compound, method, remark, activation energy for penetration of the sheet from the site where it lands [eV]
single yttrium adatom on suspended monolayer GaS without defects, HSE06+rVV10 on r2SCAN+rVV10 geometries, not checked against measurements; a trap on the path costs more to leave; assumes that the spin changes freely, 0.60